Calculated properties

Compound; Symmetry; Case; Functional; Result
Fe8N; -; (101)-cut slab, ~8 Å thick; DFT-PBEsol; "lattice constant a 5.571 Å; lattice constant b 8.292 Å; mean distance to the nearest neighbour 1.992 Å; height between the outermost atoms 6.715 Å"
Cd2SnSe4; I-4; substitutional Ge impurity at the Sn site (Ge_{Sn}), 1 of 5 replaced; hybrid DFT (HSE06); "lattice constant a 5.844 Å; lattice constant c 11.87 Å; mean distance from the doped site to its 4 nearest neighbours 2.377 Å; change in volume per atom -1.277 %"
Ba2AgO6I; R-3; -; DFT (r2SCAN); "lattice constant a 6.041 Å; lattice constant c 14.46 Å"
Ca2Pd4SnSi3; P-4m2; substitutional Al impurity at the Si site (Al_{Si}) (5-fold site), 1 of 12 replaced; DFT (r2SCAN); "lattice constant a 4.235 Å; lattice constant c 10.41 Å; mean distance from the doped site to its 5 nearest neighbours 2.508 Å; change in volume per atom 0.552 %"
BaSrZnBi2; Cmc2_1; -; hybrid DFT (HSE06); "lattice constant a 4.857 Å; lattice constant b 18.54 Å; lattice constant c 7.970 Å; density 6.555 g/cm³; mean distance to the nearest neighbour 3.107 Å; mean distance from Ba to its 5 nearest neighbours 3.552 Å"
MgCd7S4Se4; P1; -; DFT (r2SCAN); "lattice constant a 4.238 Å; lattice constant b 8.087 Å; lattice constant c 13.14 Å"
PdPtCo2Ge2; P4mm; substitutional Al impurity at the Ge site (Al_{Ge}) (next to 4 Co, 1 Pd and 4 Pt), 1 of 8 replaced; DFT (r2SCAN); "lattice constant a 3.606 Å; lattice constant c 6.294 Å; mean distance from the doped site to its 9 nearest neighbours 2.497 Å; change in volume per atom 0.218 %"
MgCd6Te7; R3m; -; DFT (r2SCAN); "lattice constant a 4.629 Å; lattice constant c 79.29 Å"
Cd2HfSnO6; R3; -; DFT (r2SCAN); "lattice constant a 5.534 Å; lattice constant c 14.21 Å"
TaNb2WSe8; Imm2; -; r²SCAN+D3(BJ); "lattice constant a 3.420 Å; lattice constant b 25.41 Å; lattice constant c 5.923 Å"
Fe4PtPd2Ni3; P4mm; substitutional Cr impurity at the Fe site (Cr_{Fe}) (site 4 of 4), 12.5% Cr doping; DFT (r2SCAN); "lattice constant a 2.665 Å; lattice constant c 17.91 Å; mean distance from the doped site to its 12 nearest neighbours 2.561 Å; change in volume per atom 0.731 %"
Nb2Pd; P4/nmm; substitutional Hf impurity at the Nb site (Hf_{Nb}) (next to 13 Nb and 1 Pd), 1 of 16 replaced; DFT (r2SCAN); "lattice constant a 3.315 Å; lattice constant c 9.357 Å; mean distance from the doped site to its 14 nearest neighbours 3.056 Å; change in volume per atom 0.794 %"